CHGNet 0.3.0 (machine-learned potential) gives tetrataenite (NiFe) (+2.25% uniaxial strain parallel to [110]) (remark: without LO-TO splitting) an ω_max(Γ) of 157 cm^-1.
LDA gives γ-ZrH in P42/mmc (+1.6% (001) biaxial strain, out-of-plane dimension fixed) (remark: without LO-TO splitting) an ω_max(Γ) of 1318 cm^-1.
PBEsol gives tetragonal Pd2CuGa in P4/mmm (remark: without LO-TO splitting) an ω_max(Γ) of 232 cm^-1.
PET-OMAD-S (machine-learned potential) predicts that CaSnSb2 in I-42d (remark: without LO-TO splitting) has an ω_max(Γ) of 204 cm^-1.
PET-OMat-S (machine-learned potential) gives Mn4NbGa3 in I4/mmm (remark: without LO-TO splitting) an ω_max(Γ) of 262 cm^-1.
PBEsol gives tetragonal HfZrAg in P4/nmm (remark: without LO-TO splitting) an ω_max(Γ) of 197 cm^-1.
LDA gives tetragonal Mn4PdPtNi4 in P4/m (remark: without LO-TO splitting) an ω_max(Γ) of 289 cm^-1.
Stillinger-Weber (force field) predicts that monoclinic Cd6S4SeTe in Cm (remark: without LO-TO splitting) has an ω_max(Γ) of 371 cm^-1.
Stillinger-Weber (force field) predicts that monoclinic Cd3Zn2STe4 in Cm (remark: without LO-TO splitting) has an ω_max(Γ) of 398 cm^-1.
SevenNet-l3i5 (machine-learned potential) gives hexagonal CrP2 in P-6m2 (remark: without LO-TO splitting) an ω_max(Γ) of 596 cm^-1.
PET-OMat-S+D3(BJ) (machine-learned potential) gives Hg7S2Se2Te3 in R3m (remark: without LO-TO splitting) an ω_max(Γ) of 239 cm^-1.
PET-OMat-S (machine-learned potential) predicts that WMn2InB4 in Pmmm (remark: without LO-TO splitting) has an ω_max(Γ) of 854 cm^-1.
r2SCAN gives cubic Li2ZnTi3O8 in P213 ((001)-plane biaxial strain: -1.6%) (remark: without LO-TO splitting) an ω_max(Γ) of 738 cm^-1.
PET-OMat-S (machine-learned potential) gives Ag2InBi3 in Amm2 (remark: doubtful: it relaxed to a cell whose proportions differ from the given one's by over 8%; without LO-TO splitting) an ω_max(Γ) of 130 cm^-1.
SevenNet-l3i5 (machine-learned potential) gives rhombohedral Mg2Hg2STe3 in R3m (remark: without LO-TO splitting) an ω_max(Γ) of 318 cm^-1.
MACE-MPA-0 (machine-learned potential) predicts that Co3Ni5 in I-4m2 (remark: without LO-TO splitting) has an ω_max(Γ) of 261 cm^-1.